DFT results

pristine iridium (111) substrate, surface Ir atom (bonded to 9 Ir, and to Ga of the adsorbate; level with the adsorbate-free surface's top heavy atom; one of 2 alike) beside reacted GaCl3 (split into Cl2Ga (on Ir) and Cl (on Ir)), coverage 0.98 per nm² by RPBE ΔSCF on r2SCAN+rVV10 geometries (remark: its lab check passed, but had no case like this; other products may be lower) → core-level Ir 4f7/2 binding energy (from the Fermi level, calibrated to one measured line) 60.26 eV, core-level Ir 4f7/2 binding-energy shift (relative to the substrate's own line) -0.55 eV